Calculated properties

Crystal, Space group, System, Functional, Λ_median of heat-carrying phonons [nm], Median heat-carrier speed [km/s], Median relaxation time τ of the heat carriers [ps]
Pt2Y2O7, "Fd-3m, No. 227", 600 K, r2SCAN, 80, 3.3, 25
RhGaMgO4, "Imma, No. 74", 600 K, r2SCAN, 74, 3.7, 18
Ca2AlSbO6, P21/c, at 300 K, r2SCAN, 47, 4.2, 9.6
AlSr2GeP, "P21/m, No. 11", 300 K, r2SCAN+rVV10, 23, 2.2, 10
Ru2Yb2O7 pyrochlore, -, 600 K, r2SCAN, 32, 3.0, 8.0
ordered Zr0.75Ti0.25S2, "R-3m, No. 166", 300 K, r2SCAN+rVV10, 77, 3.7, 21
UFeBa2O6, "Fm-3m, No. 225", 600 K, r2SCAN+U, 3.0, 2.9, 1.9
Ti2GeSi3, Pmmn, at 600 K, r2SCAN, 11, 3.3, 3.7
D03 Co3Fe, -, 600 K, r2SCAN, 11, 2.6, 4.0
ordered GeTe0.5Se0.5, "R3m, No. 160", 600 K, r2SCAN+rVV10, 6.5, 1.5, 4.2
A15 Mo3Al, Pm-3n, at 300 K, r2SCAN, 150, 3.6, 44
Ag2ZnC2O6, "R-3, No. 148", 300 K, r2SCAN, 5.0, 2.0, 2.4
hcp Co, "P63/mmc, No. 194", 600 K, r2SCAN, 4.6, 2.7, 1.6
HgGeTe, P3m1, at 300 K, r2SCAN+rVV10, 4.7, 1.3, 4.5
TiMgKCl6, "C2/c, No. 15", 300 K, r2SCAN+U+rVV10, 5.6, 2.0, 2.9
Cu2ZnSiTe2S2, Fmm2, at 300 K, r2SCAN, 90, 2.2, 36